{"compound": "LiAg2SO4F", "space_group": "P-42m", "method": "SevenNet-l3i5 (machine-learned potential)", "enthalpy of formation [eV/atom]": -1.26}
{"compound": "PtS2 (platinum disulfide)", "space_group": "P6_3mc", "method": "r2SCAN+D3(BJ)", "calculated band-gap energy [eV]": 1.08, "lab value": "PtS2 (P-3m1): band gap = 0.95 eV (layer-type structure)"}
{"compound": "NiAs-type palladium monotelluride", "method": "N12", "remark": "without LO-TO splitting", "maximum zone-center phonon frequency (no LO-TO splitting) [cm⁻¹]": 186}
{"compound": "intermetallic Ru3Ni2Al5", "space_group": "P2/m", "method": "r2SCAN+rVV10", "atomic volume [A^3/atom]": 12.6}